Computed values

- a-InGaZnO4 cooled at a rate of 3 × 10¹² K/s, Ga atom (bonded to 5 O; 3.76 Å from the defect) at an O vacancy holding two H (charge 0; as two H on metals; the missing O was bonded to 2 In and 1 Ga; nearest metals Ga at 1.9 Å, In at 2.0 Å, In at 2.5 Å, Zn at 3.1 Å and Ga at 3.4 Å): DFT-r2SCAN (remark: such values missed their lab check; a learned potential made the glass) ⁷¹Ga quadrupole coupling C_Q (eQV_zz/h) 19.3 MHz, quadrupolar asymmetry parameter ηQ 0.64